Computed values

Task: estimate the rev-vdW-DF2//r2SCAN+rVV10 result for the reaction HfCl4 → HfCl3* + Cl* at a full inhibitor layer of pivalic acid (bound by tBuCOOH → C5H9O2* + ½ H2; 3.8 per nm²), less one molecule per cell, on bare Ru(0001) (1.57 nm² cell) (remark: not checked against measurements; the inhibitors move aside, over an unknown barrier).
Answer: ΔE_r for forming the adsorbed products from the non-interacting reactants -2.08 eV

Task: estimate the RPBE//rev-vdW-DF2 result for the dissociation of adsorbed CH3N into adsorbed CH3 and N on Mo(110) (remark: not checked against measurements).
Answer: reaction energy for separately adsorbed reactants and products -0.37 eV